DFT results

When the (112̄0) face of hexagonal Hf₂CSi [No. 194] (6.5 Å film) is calculated with HISS, the calculated band gap is 0.00 eV. We ran r2SCAN on a (001) slab of Mg₂ZnO₃ (about 13 Å thick ({100} on the underlying cubic axes), with Hg for the outermost Zn) and found that its calculated band gap is 0.00 eV. We ran HISS on the (100) face of tetragonal HfCo₄As₂ [No. 136] (10.4 Å film) and found that its calculated band gap is 0.00 eV. When tetragonal CsRbBr₂F₂ [No. 107] is calculated with LDA, the calculated band gap is 2.27 eV. We ran r2SCAN on hexagonal LaB₇C [No. 187] and found that its calculated band gap is 0.00 eV. When a (110) slab of MgY₂Sc (about 7 Å thick, with Al for the outermost Mg) is calculated with mBEEF, the calculated band gap is 0.00 eV. When Cs3RbSe12 [P1] is calculated with HSEsol, the calculated band gap is 1.91 eV. We ran HSE06 on W2Al [P-3m1] and found that its calculated band gap is 0.00 eV. We ran HISS+SOC on a (110) slab of Sc₂PtPd (about 9 Å thick) and found that its calculated band gap is 0.00 eV. When the (112̄0) face of hexagonal KCuTe [No. 187] (19.7 Å film) is calculated with HSE06, the calculated band gap is 1.77 eV. When Pb3Se2Br2 [P-1] is calculated with revTPSS, the calculated band gap is 1.28 eV. Experiment gives Pb3Se2Br2 (cubic) a band gap of 1.48 eV. We ran HSE06 on the (110) face of tetragonal VRu₃Si₂ [No. 123] (4.1 Å film) and found that its calculated band gap is 0.00 eV.